Simulation summary

Compound; Space group; System; Functional; Remark; Result
MnB (manganese monoboride); Cmcm, #63; (001) face, d_slab = 17.6 Å; hybrid DFT (HSE06); -; "density of states within about 0.2 eV of the Fermi level 0.227 states/eV per atom; spin polarisation near the Fermi level -6.39 %; largest spin moment on one atom 3.494 μB"
Ru-Ni-Al compound RuNi5Al6; Cmmm, #65; (010) face, d_slab = 6.1 Å; DFT-LDA; -; density of states within about 0.2 eV of the Fermi level 0.496 states/eV per atom
Cu2Ni3Sn2; Cm; (010) surface, 3.9 Å film; DFT-LDA; -; density of states within about 0.2 eV of the Fermi level 0.892 states/eV per atom
Ru-Rh-Co-Al compound RuRhCoAl; P3m1, #156; (11-20) face, d_slab = 4.1 Å; r2SCAN+rVV10; -; "density of states within about 0.2 eV of the Fermi level 0.757 states/eV per atom; spin polarisation near the Fermi level -33.09 %; largest spin moment on one atom 2.217 μB"
V5Pd; C2/m; -; r2SCAN+D3(BJ); -; density of states within about 0.2 eV of the Fermi level 0.849 states/eV per atom
Ta-W compound Ta2W3; -; (001) slab, slab thickness ca. 8 Å, Miller indices {100} in the underlying cubic lattice, Nb substitution at the outermost W positions; HSE12s; -; density of states within about 0.2 eV of the Fermi level 0.941 states/eV per atom
Nb-V compound Nb3V5; Cmmm, #65; -; r2SCAN+D3(BJ)-ATM; -; density of states within about 0.2 eV of the Fermi level 1.325 states/eV per atom
VHf3NbC5; Imm2; (010) surface, 4.5 Å film; DFT (r2SCAN); doubtful; density of states within about 0.2 eV of the Fermi level 0.416 states/eV per atom
Hf-Zr-Nb compound HfZr3Nb; -; (010) slab, around 14 Å in thickness, indices relative to the ordered structure's axes, outermost Zr exchanged for Sc; DFT (r2SCAN); -; density of states within about 0.2 eV of the Fermi level 1.365 states/eV per atom
barium copper nitride Ba2CuN2; I4/mmm, #139; (100) face, d_slab = 4.0 Å; DFT (r2SCAN); -; density of states within about 0.2 eV of the Fermi level 1.107 states/eV per atom
Ti-Ta-Fe compound Ti4TaFe5; P4/mmm, #123; (110) face, d_slab = 8.3 Å; DFT (r2SCAN); doubtful; "density of states within about 0.2 eV of the Fermi level 0.735 states/eV per atom; spin polarisation near the Fermi level -30.30 %; largest spin moment on one atom 2.450 μB"
palladium gallium arsenide Pd7GaAs2; I4/mmm, #139; (100) face, d_slab = 7.9 Å; TM; -; density of states within about 0.2 eV of the Fermi level 0.423 states/eV per atom
zirconium rhodium germanide Zr4RhGe; I422, #97; -; HISS+SOC; -; density of states within about 0.2 eV of the Fermi level 0.649 states/eV per atom
FeCd4OSe4 (100); I-4, #82; d_slab = 18.1 Å; v2-sregTM; -; "density of states within about 0.2 eV of the Fermi level 0.152 states/eV per atom; spin polarisation near the Fermi level -95.95 %; largest spin moment on one atom 3.330 μB"
Ba-Ag-Zn compound BaAg4Zn4; I4/m, #87; (101) face, d_slab = 8.1 Å; DFT (r2SCAN); -; density of states within about 0.2 eV of the Fermi level 0.385 states/eV per atom
InSn2Te3; P-3m1; (11-20) surface, 6.6 Å film; DFT (r2SCAN); doubtful; density of states within about 0.2 eV of the Fermi level 0.322 states/eV per atom